First-principles data

Within r2SCAN+rVV10, an Au atom occupying a Zr lattice site (8-fold site) in Mn5Si3-type Zr₅Si₃ (1 of 20 replaced) is found to have an energy of substitution of 1.93 eV.
Within r²SCAN, an In atom occupying an Al lattice site (site 2 of 3) in Ti₂Cu₃Al₃ in Pmmm (1 of 12 replaced) is found to have an energy of substitution of 0.59 eV.
A Ge atom occupying a Ga lattice site in In₃GaAs₄ in Amm2 (1 of 4 replaced) was studied in PBEsol (remark: doubtful), where its energy of substitution equals 0.96 eV.
A Mg atom occupying a Bi lattice site (next to 6 Te) in Bi₂Sb₄Se₃Te₆ in P3m1 (1 of 6 replaced) was studied in r2SCAN+D3(BJ), where its energy of substitution equals -1.04 eV.
Within LDA, an In atom occupying a Ga lattice site in La₂Ni₂Ga in C2/c (1 of 6 replaced) (remark: doubtful: it includes the strain energy of another functional's geometry) is found to have an energy of substitution of 0.32 eV.
Within HSE06, Ni substituting for Au (site 2 of 3) in Ba2Au4Ga3Sn in C222 (1 in 12) is found to have an energy of substitution of 0.61 eV.
Cs substituting for K in KCNSe in P21/c (1 in 8) was studied in PET-OMAD-S (machine-learned potential), where its energy of substitution equals -0.09 eV.
Within PBEsol, a Ca atom occupying a Sr lattice site (10-fold site) in Sr₃AlO₄F in I4/mcm (1 of 12 replaced) is found to have an energy of substitution of 0.39 eV.
Within r²SCAN, an Os atom occupying an Ir lattice site in CaIrO₄ in P2₁/c (1 of 4 replaced) (remark: doubtful: two programs disagree under PBEsol) is found to have an energy of substitution of -1.96 eV.
Within PET-OMat-S (machine-learned potential), a W atom occupying a Cr lattice site in CrTi₂MoN₄ in P3m1 (1 of 4 replaced) is found to have an energy of substitution of -0.19 eV.
Within HSE06, Cu substituting for Pd in LaPdGa2Al4 in P4/mmm (1 in 4) (remark: doubtful: it includes the strain energy of another functional's geometry) is found to have an energy of substitution of 2.14 eV.
A Cl atom occupying a Br lattice site in Cs₂LiIrBr₆ in P3̄m1 (1 of 18 replaced) was studied in SCAN+rVV10 (remark: doubtful: it includes the strain energy of another functional's geometry), where its energy of substitution equals -0.31 eV.
Within MS-B86bl, C substituting for N (site 2 of 3) in In6N3PAs2 in Cm (1 in 9) (remark: doubtful: it includes the strain energy of another functional's geometry) is found to have an energy of substitution of 1.44 eV.
Zn substituting for Al (site 1 of 3) in CuAl5 in P4/mmm (1 in 20) was studied in SCAN+rVV10 (remark: doubtful: it includes the strain energy of another functional's geometry), where its energy of substitution equals -0.08 eV.
A P atom occupying an O lattice site (next to 1 Hf and 2 Ti) in HfTi₂GeO₈ in Immm (1 of 32 replaced) was studied in PBEsol (remark: doubtful: two programs disagree under PBEsol), where its energy of substitution equals 7.33 eV.
Within PBEsol, a Cl atom occupying an O lattice site (next to 1 Bi and 2 Ga) in GaBiO₄ in Cmmm (1 of 16 replaced) (remark: doubtful: two programs disagree under PBEsol) is found to have an energy of substitution of 1.11 eV.
A Ru atom occupying a Ta lattice site in rock-salt TaC in Fm3̄m (1 of 16 replaced) was studied in r²SCAN (remark: doubtful), where its energy of substitution equals 3.56 eV.
A Cd atom occupying a Co lattice site in Y₂CoNiB₂N₂ in P4̄m2 (1 of 4 replaced) was studied in r2SCAN+rVV10, where its energy of substitution equals 2.47 eV.
A B atom occupying an Al lattice site in 2H delafossite AgAlO₂ (1 of 8 replaced) was studied in optPBE-vdW, where its energy of substitution equals 4.17 eV.
A Rh atom occupying a Ru lattice site in double perovskite NaLa₂RuO₆ (1 of 4 replaced) was studied in PBEsol (remark: not the ground state; doubtful), where its energy of substitution equals 1.32 eV.
Within PET-OMAD-S (machine-learned potential), a Sb atom occupying a Bi lattice site in RbMgBi in P4/nmm (1 of 8 replaced) is found to have an energy of substitution of -0.27 eV.
Within rVV10, a Te atom occupying a S lattice site (site 7 of 8) in HfNbSn₂S₈ in P3m1 (1 of 24 replaced) (remark: doubtful: the cells may differ in a second way, such as a distortion that only some of them made, so their differences needn't come from the stated change) is found to have an energy of substitution of 1.08 eV.
Within PET-OMAD-S (machine-learned potential), a Lu atom occupying a Sc lattice site (next to 3 Sb, 2 Sc and 3 Te) in Sc₁₀Sb₃Te₃ in P6̄2m (1 of 20 replaced) is found to have an energy of substitution of 0.44 eV.
Within PET-OMat-S (machine-learned potential), Al substituting for Zn (next to 4 Ir and 6 Zn) in SrIr5Zn7 in C2 (1 in 14) is found to have an energy of substitution of -0.71 eV.
Si substituting for Al (9-fold site) in RuAl3 in P42/mnm (1 in 24) was studied in HSE06 (remark: doubtful: it includes the strain energy of another functional's geometry), where its energy of substitution equals 0.65 eV.
S substituting for N (next to 5 Hf and 1 Ti) in Hf2TiN3 in P21/m (1 in 12) was studied in HSE06 (remark: doubtful: it includes the strain energy of another functional's geometry), where its energy of substitution equals 2.97 eV.
W substituting for Ti (site 2 of 3) in Ti10Ga6N in P-31m (1 in 20) was studied in r2SCAN+D3(BJ)-ATM, where its energy of substitution equals 0.70 eV.
A Br atom occupying an I lattice site (5-fold site) in CsCaI₃ in Cmcm (1 of 18 replaced) was studied in BEEF-vdW (remark: doubtful: it includes the strain energy of another functional's geometry), where its energy of substitution equals -0.51 eV.
Within MACE-MPA-0 (machine-learned potential), Sn substituting for Hf in ScHfN2 in P4/mmm (1 in 8) is found to have an energy of substitution of 6.09 eV.
In substituting for Ti in B11 TiAu in P4/nmm (1 in 16) was studied in r²SCAN, where its energy of substitution equals 0.91 eV.
An O atom occupying a N lattice site (site 2 of 2) in Al₈C₃N₄ in R3̄m (1 of 12 replaced) was studied in r²SCAN (remark: doubtful), where its energy of substitution equals -0.61 eV.
As substituting for Sn in AuAgSn4 in C2/m (1 in 16) was studied in PBEsol, where its energy of substitution equals 0.42 eV.